We ran ωB97X-D3(BJ) on gaseous Hf(OMe)4(PMe3)⁺ (doublet, cation of: tetramethoxo(trimethylphosphine)hafnium) and found that its widest O–Hf–P angle is 178 degrees.